We ran transition-state theory on HSE06-D3(BJ)//r2SCAN+rVV10 on the reaction MoOF3* + H2 → MoHOF2* + HF on amorphous HfO2 (6.7 OH per nm²) that has undergone O-H* + MoOF4 → O-MoOF3* + HF (10 Pa gas pressure, 1.19 nm² cell) (remark: not checked against measurements; an unconfirmed saddle; one patch of a glass that a learned potential made; the precursor's own reaction is doubtful; with estimated vibrations) and found that its base-10 logarithm of the per-site net rate in s⁻¹ at 150 °C, assuming no competing reactions is -8.1, its base-10 logarithm of the per-site net rate in s⁻¹ at 250 °C, assuming no competing reactions is -5.8, its base-10 logarithm of the per-site net rate in s⁻¹ at 350 °C, assuming no competing reactions is -4.2 and its base-10 logarithm of the per-site net rate in s⁻¹ at 450 °C, assuming no competing reactions is -3.1.
When Mo(CO)6 adsorbed on a full inhibitor layer of octylphosphonic acid (bound by OctPO3H2 + OH* → PC8H18O3* + H2O; 4.1 per nm²), less one molecule per cell, on OH-terminated amorphous SiO2 (4.1 OH nm⁻²) (simulation cell cross-section 1.45 nm²) is calculated with transition-state theory on HSE06-D3(BJ)//r2SCAN+rVV10 (remark: not checked against measurements; one patch of a glass that a learned potential made; the reference layer relaxed to a lower form; the slab has a lower form; with estimated vibrations), the activation energy of non-dissociative desorption at 250 °C (Arrhenius) is 0.40 eV, the log10 of the rate coefficient for molecular desorption in s⁻¹ at 150 °C is 11.7 and the log10 of the rate coefficient for molecular desorption in s⁻¹ at 250 °C is 12.6.